DFT results

We ran TASK on AlGa₃Sb₃As [No. 6] and found that its m_h* (harmonic average over directions) is 0.149 mₑ.
We ran r2SCAN on CsAuHgTe₂ [No. 67] and found that its m_h* (harmonic average over directions) is 0.568 mₑ.
We ran r2SCAN on Al₇P₃As₄ [No. 160] and found that its m_h* (harmonic average over directions) is 0.394 mₑ.
We ran WC on Mg₃ZnSe₃Te [No. 6] and found that its m_h* (harmonic average over directions) is 0.366 mₑ.
We ran r2SCAN on KCdTlCl6 [P312] (remark: doubtful: two programs disagree under PBEsol) and found that its m_h* (harmonic average over directions) is 3.849 mₑ.
We ran BLYP on LiGaSTe [Cc] (remark: doubtful) and found that its m_h* (harmonic average over directions) is 0.519 mₑ.
When K₆O₂Te [No. 162] is calculated with MVS (remark: doubtful), the m_h* (harmonic average over directions) is 9.177 mₑ.
We ran r2SCAN on RbOsF6 [R-3] (remark: doubtful) and found that its m_h* (harmonic average over directions) is 7.277 mₑ.
We ran PBEsol on Mg₂ZnBN₃ [No. 194] and found that its m_h* (harmonic average over directions) is 0.436 mₑ, its Voigt–Reuss–Hill shear modulus is 39.54 GPa, its aggregate Young's modulus Y (VRH) is 106.6 GPa, its elastic stiffness coefficient c11 is 185.7 GPa and its elastic stiffness coefficient c12 is 96.58 GPa.
When Cu₂CoI₄ [No. 121] is calculated with r2SCAN, the m_h* (harmonic average over directions) is 1.232 mₑ and the highest spin moment of any atom is 2.415 Bohr magnetons.
When BaZn₂O₃ [No. 71] is calculated with r2SCAN, the m_h* (harmonic average over directions) is 0.940 mₑ.
We ran rSCAN on KGaSi [No. 194] and found that its m_h* (harmonic average over directions) is 0.166 mₑ.
We ran PBEsol on BeGePAs [I212121] and found that its m_h* (harmonic average over directions) is 0.215 mₑ, its Voigt–Reuss–Hill shear modulus is 59.05 GPa, its aggregate Young's modulus Y (VRH) is 143.0 GPa, its highest Γ-point phonon frequency of the simulation cell is 583.1 cm⁻¹, its VRH Poisson's ratio is 0.210 and its longitudinal wave velocity of the polycrystalline aggregate is 6.165 km s⁻¹.
We ran v2-sregTM on ordered GaAs₀.₈Sb₀.₂ [No. 44] and found that its m_h* (harmonic average over directions) is 0.107 mₑ.
We ran LDA on Mg₃Hg₂ZnTe₆ [No. 156] and found that its m_h* (harmonic average over directions) is 0.142 mₑ.
We ran BEEF-vdW on Sc4Pt4BiSb3 [P-43m] (remark: doubtful: the gap is so narrow that the bands may be inverted) and found that its m_h* (harmonic average over directions) is 0.109 mₑ.
We ran r2SCAN on RbAlIn2I6 [R3] and found that its m_h* (harmonic average over directions) is 1.385 mₑ.
We ran r2SCAN on Cs₂AuI [No. 123] and found that its m_h* (harmonic average over directions) is 0.557 mₑ.
We ran PBEsol on Mg₄GeSe₃S₂ [No. 8] and found that its m_h* (harmonic average over directions) is 0.197 mₑ, its Voigt–Reuss–Hill shear modulus is 44.60 GPa, its aggregate Young's modulus Y (VRH) is 110.0 GPa, its highest Γ-point phonon frequency of the simulation cell is 265.6 cm⁻¹, its ΔH_mix relative to Mg₄GeS₅ (I4) and Mg₄GeSe₅ (I4) is 9.359 meV/atom and its VRH Poisson's ratio is 0.234.
We ran PBEsol on Zn₄S₂SeTe [No. 115] (remark: doubtful) and found that its m_h* (harmonic average over directions) is 0.269 mₑ.
We ran PBEsol+D3(BJ) on CdHg2Zn3S6 [Pmm2] and found that its m_h* (harmonic average over directions) is 0.220 mₑ.
We ran LDA on RhInBr₆ [No. 5] (remark: doubtful) and found that its m_h* (harmonic average over directions) is 1.576 mₑ.
We ran MS2 on ZrRhAs [No. 216] and found that its m_h* (harmonic average over directions) is 0.363 mₑ.
When NaLiMgCl4 [P2/m] is calculated with r²SCAN+D3(BJ), the m_h* (harmonic average over directions) is 1.472 mₑ, the highest Γ-point phonon frequency of the simulation cell is 352.0 cm⁻¹ and the ΔH_mix relative to Li₂MgCl₄ (Cmmm) and Na₂MgCl₄ (Cmmm) is -1.012 meV/atom.
When Ca₃BPO₃ [No. 194] is calculated with PBEsol+D3(BJ) (remark: doubtful), the m_h* (harmonic average over directions) is 1.374 mₑ.
When In₅GaP₄As₂ [No. 156] is calculated with r²SCAN+rVV10, the m_h* (harmonic average over directions) is 0.136 mₑ.
We ran r2SCAN on YNbO₄ [No. 141] and found that its m_h* (harmonic average over directions) is 1.539 mₑ.
When SrZnW₂O₈ [No. 82] is calculated with LDA (remark: doubtful), the m_h* (harmonic average over directions) is 2.110 mₑ.
We ran LDA on Ba3B2Hf3O12 [P-62m] (remark: doubtful) and found that its m_h* (harmonic average over directions) is 2.658 mₑ.
When Y₂H₂ClI₃ [No. 156] is calculated with LDA, the m_h* (harmonic average over directions) is 1.207 mₑ, the Voigt–Reuss–Hill shear modulus is 19.06 GPa, the aggregate Young's modulus Y (VRH) is 47.59 GPa, the elastic stiffness coefficient c11 is 108.5 GPa and the elastic stiffness coefficient c12 is 25.65 GPa.
When Cd₂SrS₃ [No. 71] is calculated with SOGGA11, the m_h* (harmonic average over directions) is 0.489 mₑ, the Voigt–Reuss–Hill shear modulus is 29.44 GPa, the aggregate Young's modulus Y (VRH) is 76.03 GPa, the VRH Poisson's ratio is 0.291 and the longitudinal wave velocity of the polycrystalline aggregate is 4.493 km s⁻¹.
When Ba2GaTaO6 [Fm-3m] is calculated with LDA (remark: doubtful), the m_h* (harmonic average over directions) is 1.272 mₑ.